Calculated properties

With HISS, we obtain for a S-for-O substitution (SO) in α-quartz SiO2 (P3_221) (net spin 0 μB at charge +2 and 1 μB at charge +1) (remark: it has rearranged away from the named sites; the same atoms are lower as another defect; a lower electronic state was found; such values missed their lab check) a structural relaxation energy of the q = +2 state from the atomic positions of the q = +1 state of 2.47 eV and a structural relaxation energy of the q = +1 state from the atomic positions of the q = +2 state of 3.99 eV. With HSE, we obtain for an Au-for-Ga substitution (AuGa) in monoclinic InGaZnO4 (P2/m) (with its cations ordered, net spin 1 μB at charge +1 and 0 μB at charge 0) (remark: such values missed their lab check) a structural relaxation energy of the q = +1 state from the atomic positions of the q = 0 state of 0.82 eV, a S (q = +1, from the q = 0 geometry) of 24, an effective mode energy in charge state +1, one-dimensional +1/0 configuration coordinate of 28 meV, a structural relaxation energy of the q = 0 state from the atomic positions of the q = +1 state of 0.89 eV, a S (q = 0, from the q = +1 geometry) of 25 and an effective mode energy in charge state 0, one-dimensional +1/0 configuration coordinate of 29 meV. With DD-r²SCAN, we obtain for a vanadium-for-Si substitution in beta-Si3N4 (net spin 2 μB at charge -1 and 3 μB at charge -2) (remark: such values missed their lab check) a structural relaxation energy of the q = -1 state from the atomic positions of the q = -2 state of 0.82 eV, a S (q = -1, from the q = -2 geometry) of 11, an effective mode energy in charge state -1, one-dimensional -1/-2 configuration coordinate of 62 meV, a structural relaxation energy of the q = -2 state from the atomic positions of the q = -1 state of 0.76 eV, a S (q = -2, from the q = -1 geometry) of 11 and an effective mode energy in charge state -2, one-dimensional -1/-2 configuration coordinate of 57 meV. Calculations on Au at an interstitial site (Au(i)) in Si-I (net spin 1 μB at charge 0 and 0 μB at charge -1, in a metastable form at charge -1) with r²SCAN (remark: one charge is never the lowest (negative U); one charge would lose its carrier to a band; such values missed their lab check) yield a structural relaxation energy of the q = 0 state from the atomic positions of the q = -1 state of 0.01 eV, a S (q = 0, from the q = -1 geometry) of 0.20, an effective mode energy in charge state 0, one-dimensional 0/-1 configuration coordinate of 33 meV, a structural relaxation energy of the q = -1 state from the atomic positions of the q = 0 state of 0.01 eV, a S (q = -1, from the q = 0 geometry) of 0.20 and an effective mode energy in charge state -1, one-dimensional 0/-1 configuration coordinate of 33 meV. With DD-r²SCAN, we obtain for interstitial Ru in monoclinic HfO2 (P21/c) (net spin 1 μB at charge -1 and 0 μB at charge -2) (remark: one charge is never the lowest (negative U); such values missed their lab check) a structural relaxation energy of the q = -1 state from the atomic positions of the q = -2 state of 1.00 eV, a S (q = -1, from the q = -2 geometry) of 28, an effective mode energy in charge state -1, one-dimensional -1/-2 configuration coordinate of 29 meV, a structural relaxation energy of the q = -2 state from the atomic positions of the q = -1 state of 0.98 eV, a S (q = -2, from the q = -1 geometry) of 27 and an effective mode energy in charge state -2, one-dimensional -1/-2 configuration coordinate of 29 meV. With HISS, we obtain for Ir at an interstitial site (Ir(i)) in 4H-SiC (P6_3mc) (net spin 0 μB at charge +3 and 1 μB at charge +2) (remark: one charge is never the lowest (negative U); such values missed their lab check) a structural relaxation energy of the q = +3 state from the atomic positions of the q = +2 state of 0.60 eV, a S (q = +3, from the q = +2 geometry) of 10, an effective mode energy in charge state +3, one-dimensional +3/+2 configuration coordinate of 53 meV, a structural relaxation energy of the q = +2 state from the atomic positions of the q = +3 state of 0.45 eV, a S (q = +2, from the q = +3 geometry) of 8.7 and an effective mode energy in charge state +2, one-dimensional +3/+2 configuration coordinate of 45 meV. Calculations on a gallium–nitrogen divacancy (VGa–VN) in α-GaN (net spin 1 μB at charge -1 and 0 μB at charge -2) with r²SCAN (remark: such values missed their lab check) yield a structural relaxation energy of the q = -1 state from the atomic positions of the q = -2 state of 0.34 eV, a S (q = -1, from the q = -2 geometry) of 7.8, an effective mode energy in charge state -1, one-dimensional -1/-2 configuration coordinate of 32 meV, a structural relaxation energy of the q = -2 state from the atomic positions of the q = -1 state of 0.50 eV, a S (q = -2, from the q = -1 geometry) of 11 and an effective mode energy in charge state -2, one-dimensional -1/-2 configuration coordinate of 38 meV. With DD-r²SCAN, we obtain for a N-on-Al antisite defect (NAl) in wurtzite AlN (net spin 0 μB at charge 0 and 1 μB at charge -1, in a metastable form at charge 0) (remark: a lower electronic state was found; such values missed their lab check) a structural relaxation energy of the q = 0 state from the atomic positions of the q = -1 state of 1.22 eV, a S (q = 0, from the q = -1 geometry) of 23, an effective mode energy in charge state 0, one-dimensional 0/-1 configuration coordinate of 48 meV, a structural relaxation energy of the q = -1 state from the atomic positions of the q = 0 state of 1.22 eV, a S (q = -1, from the q = 0 geometry) of 24 and an effective mode energy in charge state -1, one-dimensional 0/-1 configuration coordinate of 47 meV. With HISS, we obtain for an O interstitial (O(i)) in c-In2O3 (net spin 1 μB at charge +1 and 0 μB at charge 0) (remark: such values missed their lab check) a structural relaxation energy of the q = +1 state from the atomic positions of the q = 0 state of 1.41 eV, a S (q = +1, from the q = 0 geometry) of 39, an effective mode energy in charge state +1, one-dimensional +1/0 configuration coordinate of 33 meV, a structural relaxation energy of the q = 0 state from the atomic positions of the q = +1 state of 1.69 eV, a S (q = 0, from the q = +1 geometry) of 40 and an effective mode energy in charge state 0, one-dimensional +1/0 configuration coordinate of 40 meV. With HSE, we obtain for a Hf-for-Al substitution (HfAl) in alpha-Al2O3 (net spin 1 μB at charge 0 and 0 μB at charge -1) (remark: from an extrapolated curve; such values missed their lab check) a structural relaxation energy of the q = -1 state from the atomic positions of the q = 0 state of 2.05 eV. With HISS, we obtain for a Ni substitutional (NiGe) in Ge-I (net spin 1 μB at charge -1 and 2 μB at charge -2) (remark: the spin is unsure; such values missed their lab check) a structural relaxation energy of the q = -1 state from the atomic positions of the q = -2 state of 0.08 eV, a S (q = -1, from the q = -2 geometry) of 6.7, an effective mode energy in charge state -1, one-dimensional -1/-2 configuration coordinate of 11 meV, a structural relaxation energy of the q = -2 state from the atomic positions of the q = -1 state of 0.09 eV, a S (q = -2, from the q = -1 geometry) of 8.4 and an effective mode energy in charge state -2, one-dimensional -1/-2 configuration coordinate of 11 meV. With HISS, we obtain for B at an interstitial site (B(i)) in zinc-blende Si0.5Ge0.5 (F-43m) (an ordered alloy, net spin 1 μB at charge 0 and 0 μB at charge -1, in a metastable form at charge 0) (remark: one charge is never the lowest (negative U); such values missed their lab check) a structural relaxation energy of the q = 0 state from the atomic positions of the q = -1 state of 0.30 eV, a S (q = 0, from the q = -1 geometry) of 24, an effective mode energy in charge state 0, one-dimensional 0/-1 configuration coordinate of 12 meV, a structural relaxation energy of the q = -1 state from the atomic positions of the q = 0 state of 0.36 eV, a S (q = -1, from the q = 0 geometry) of 26 and an effective mode energy in charge state -1, one-dimensional 0/-1 configuration coordinate of 14 meV.